[DFT-PBEsol] Fe4ReY (#216) (remark: doubtful: two programs disagree under PBEsol): density of electronic states g(E) within roughly 0.2 eV on either side of the Fermi level = 1.427 states/eV per atom, spin polarization near E_F = 17.40 %, maximum local spin moment = 1.813 Bohr magnetons
[AM05] Sc5PdSi4 (P4/mmm) (remark: doubtful: the cell's symmetry or starting geometry may have kept it from a lower structure): density of electronic states g(E) within roughly 0.2 eV on either side of the Fermi level = 1.016 states/eV per atom
[DFT-PBEsol] Al3Co4Nb (#139), +2% (001) biaxial strain, out-of-plane dimension fixed: density of electronic states g(E) within roughly 0.2 eV on either side of the Fermi level = 0.426 states/eV per atom, spin polarization near E_F = 56.80 %, maximum local spin moment = 0.589 Bohr magnetons, strain energy = 12.16 meV per atom, mean in-plane normal stress in the tension-positive convention = 8.152 GPa
[DFT (r2SCAN)] Nb2Mo5 (C2/m), +3% biaxial strain in the (001) plane, other dimensions held: density of electronic states g(E) within roughly 0.2 eV on either side of the Fermi level = 0.517 states/eV per atom, strain energy = 48.91 meV per atom, mean in-plane normal stress in the tension-positive convention = 14.94 GPa